Computed values

| Crystal | Symmetry | Case | Theory | Result |
|---|---|---|---|---|
| monoclinic yttrium scandium aluminum nitride Y₂Sc₃AlN₆ | Pm | V_{Y} (q = 0) (site 1 of 2), 24-atom supercell | mBEEF | theoretical widest gap near the Fermi level 1.386 eV; theoretical gap between filled and empty levels 0.000 eV |
| HfRhCoIn | I-4m2 | Fe substituting for Co, 1 in 8 | r2SCAN | density of states within about 0.4 eV of the Fermi level 0.351 states/eV per atom; net spin moment of the cell 0.051 μB; largest spin moment on one atom 2.059 μB; spin polarisation near the Fermi level -11.47 % |